Simulation summary

LAK on r2SCAN geometries run on amorphous InGaZnO4 of low density (5.24 g/cm³), O atom (bonded to 1 In and 2 Zn at 1.83 to 2.11 Å), defect-free, quenched sample 6 (remark: such values missed their lab check; a learned potential made the glass) finished: ¹⁷O quadrupole coupling C_Q (eQV_zz/h) = 4.66 MHz